Calculated properties

According to EAM (force field), the (11-20) surface of ZrTi2 (space group P-6m2) (9.4 Å film) has a surface formation energy of 1.30 J/m2.
According to PET-OMAD-S (machine-learned potential), a (001)-oriented rock salt lead selenide surface (space group Fm-3m, cubic) (12.4 Å film) has a surface formation energy of 0.20 J/m2.
At the PBEsol level, a (110)-oriented zinc blende gallium phosphide surface (space group F-43m, cubic) (9.6 Å film) shows a surface formation energy of 0.89 J/m2. In the lab, the (110) surface of GaP (F-43m) shows a surface energy of 1.9 J/m² (zinc-blende, (110) face).
At the PET-OMat-S (machine-learned potential) level, a (110)-oriented cubic gallium antimonide surface (8.6 Å film) shows a surface formation energy of 0.45 J/m2.
At the WC level, the (11-20) facet of Tl3AsSe3 (thallium arsenic selenide) (space group R3m, rhombohedral) (14.7 Å film) (remark: doubtful: it includes the strain energy of another functional's geometry) shows a surface formation energy of 0.28 J/m2.
At the PBE level, a (110)-oriented LiAg2Cd surface (space group Fm-3m, cubic) (6.9 Å film) (remark: doubtful: it includes the strain energy of another functional's geometry) shows a surface formation energy of 0.71 J/m2.
At the PET-OMAD-S (machine-learned potential) level, a (11-20)-oriented GaBNSb surface (space group P3m1, trigonal) (6.9 Å film) shows a surface formation energy of 0.26 J/m2.
According to MACE-MPA-0 (machine-learned potential), a (11-20)-oriented WSiC2 surface (space group P6_3mc, hexagonal) (4.7 Å film) has a surface formation energy of 2.14 J/m2.